First-principles data

An O atom (bonded to 1 In, 2 Ga and 1 Zn; 2.91 Å from the defect) at an O vacancy (charge +2; the missing O was bonded to 2 In and 1 Ga; nearest metals Ga at 2.4 Å, In at 2.5 Å, In at 2.5 Å, Ga at 3.0 Å and Zn at 3.1 Å) in amorphous InGaZnO4 was studied in HSE06 on r2SCAN geometries (remark: such values missed their lab check; a learned potential made the glass), where its quadrupole coupling C_Q of ¹⁷O equals 2.73 MHz.